1. ZnAgTe2 (112) (space group #122): r²SCAN surface energy 0.17 J/m²